Within HSE06 + transition-state theory with a kT/h prefactor, a Si DB backed by three C atoms near the 4H-SiC(0001)/Al2O3 interface (0.9 Å into the 4H-SiC from interface 1, the Si face, (0001), of 4H-SiC against Al2O3, total charge -1, reaction: among the atoms of Si-H + H in a bond of the channel, a step that breaks C-H, Si-H, O-Al and Al-O and forms Si-C, Si-H, O-Al, Al-O, Al-H, Al-O, O-Al and Al-H) (remark: one path at one site in one model; a more direct path may be much lower; more than one step, with one saddle converged; not checked against measurements) is found to have a log10 of the zero-point-corrected forward rate per second (at 125 °C) of 2.3, a log10 of the zero-point-corrected forward rate per second (at 400 °C) of 6.9, a log10 of the zero-point-corrected reverse rate per second (at 125 °C) of -30.1 and a log10 of the zero-point-corrected reverse rate per second (at 400 °C) of -12.3. CHNC(CH3)NC(ads) → CH3C(N)NC(ads) + CH(ads) on mixed-terminated (Al/Ru) RuAl(110) was studied in r²SCAN+rVV10//rev-vdW-DF2 (remark: the same calculation in rev-vdW-DF2 missed its lab check; the slab's lower magnetic state isn't used), where its activation barrier from the adsorbed reactant equals 1.17 eV. Within r2SCAN meta-GGA, Fe on Hf's site in HfZrO4 [Pc] (net spin 5 μB at charge +1 and 6 μB at charge 0) (remark: the same atoms are lower as another defect; the spin is unsure; a lower electronic state was found; such energies were too low in their lab check) is found to have a vertical emission energy if radiative (electron capture at charge +1) of 2.81 eV. The reaction Se-Se + HCl → Se-Cl + H-Se of one molecule with one Se-Se bond in amorphous-phase As2Se3 (one 2.36 Å Se–Se bond picked for a low transition state, attacked Se bonded to 1 Se and 1 As, leaving Se bonded to 1 Se and 1 As at 99° to the bond) was studied in rev-vdW-DF2 on r²SCAN+rVV10 geometries (remark: the same calculation in r2SCAN+rVV10 missed its lab check on reaction energies; a learned potential made the glass), where its reaction energy (from the free gas and the empty glass, negative if favourable) equals 0.44 eV. Within r²SCAN on r²SCAN+rVV10 geometries, an S atom (bonded to 2 H, and to Si of the surface) of intact adsorbed H2S on bare Si0.5Ge0.5(100), with buckled dimers (p(2×2)) (coverage 0.82 per nm²) (remark: one random arrangement of the alloy; at best metastable, as a reacted form is lower) is found to have a Bader charge of S (ground state) of -0.14 e, a Bader charge of S (with the core hole, counting its charge) of -0.19 e and an adsorbate's gain of Bader electrons with the core hole (which overstates the charge transfer) of 0.53. the dissociation of adsorbed SiClOCH3 to adsorbed CH3O and SiCl on Si-terminated HfSi(210) (lattice constants b < c < a) was studied in RPBE//rev-vdW-DF2 (remark: not checked against measurements), where its reaction energy (each species adsorbed separately) equals -0.25 eV. Within r2SCAN meta-GGA, an osmium atom occupying a zinc lattice site (Os(Zn)) in wurtzite ZnO [P63mc] (net spin moment: 2 μB for charge +2, 3 μB for charge +1, metastable defect configuration for charge +2) (remark: a lower electronic state was found; the spin is unsure; such energies were too low in their lab check) is found to have a vertical photoionization energy (electron release from charge +1) of 1.03 eV and a vertical emission energy if radiative (hole capture at charge +1) of 0.23 eV. Within DD-r²SCAN, F on O's site next to a vacancy of O in α-quartz GeO2 [P3121] (in its lowest form at each charge) (remark: not checked against measurements) is found to have a relaxation volume (charge +1, Fermi level at the valence band top) of -11.7 Å³, a relaxation volume (charge +1, Fermi level at the conduction band bottom) of -4.1 Å³, a slope of the formation energy with tensile biaxial strain in the (001) plane (charge +1, Fermi level at the valence band top) of 51 meV/%, a slope of the formation energy with tensile strain under uniaxial stress along [100] (charge +1, Fermi level at the valence band top, minimum over orientations) of 5 meV/% and a slope of the formation energy with tensile strain under uniaxial stress along [100] (charge +1, Fermi level at the valence band top, maximum over orientations) of 40 meV/%.